DFT results

compound, space group, case, method, result
Sn₃Si₅C₆Ge₂, P3m1, +0.8% equibiaxial strain in (0001), HSE06, calculated band gap Eg 0.00 eV
Nb₃Ni₄, I4/mmm, -0.75% equibiaxial strain in (110), CHGNet 0.3.0 (machine-learned potential), average volume per atom 14.0 A^3/atom
LiPt₄PdSb, P4/mmm, -, optB86b-vdW, electronic density of states near the Fermi level (within about 0.2 eV) 0.621 states/eV per atom
Pd₂CuIn, P4/mmm, -, r²SCAN+rVV10, average volume per atom 15.0 A^3/atom